titanium carbide Ti2C in Cmcm, no. 63
functional: r2SCAN
energy of formation: -0.73 eV per atom

cesium scandium sulfide CsScS2 in P-3m1, no. 164
functional: PET-OMat-S+D3(BJ) (machine-learned potential)
elastic constant C44: 24.28 GPa
Poisson's ratio (Hill average): 0.258
longitudinal speed of sound in a polycrystal: 4.680 km/s
transverse speed of sound in a polycrystal: 2.674 km/s
elastic Debye temperature: 301.1 K

In3PSb2 in P3m1, no. 156
functional: HISS+SOC
remark: doubtful: the gap is so narrow that the bands may be crossed or inverted
calculated smallest direct gap: 0.040 eV

Nb-Cu-Au-Zn compound Nb3CuAu2Zn6 in Cmmm, no. 65, uniaxial strain ε = -2.4% along [010]
functional: HISS+SOC
density of states within about 0.4 eV of the Fermi level: 0.302 states/eV per atom
uniaxial stress, positive in tension: -2.140 GPa

NbW2Mo9 in Immm, +0.75% biaxial strain in the (010) plane
functional: PBEsol
remark: without LO-TO splitting
top optical phonon: 271 cm⁻¹

Ta-Co-Ni compound Ta2CoNi3 in R-3m, no. 166
functional: LDA
density of states within about 0.2 eV of the Fermi level: 1.236 states/eV per atom

SrLaFe in Cmcm
functional: MACE-MPA-0 (machine-learned potential)
remark: without LO-TO splitting
top optical phonon: 136 cm⁻¹

molybdenum tungsten nitride Mo2WN6 in C222, no. 21
functional: r2SCAN
remark: doubtful
mean electronic relative permittivity: 11.75
long-wavelength refractive index (mean over directions): 3.428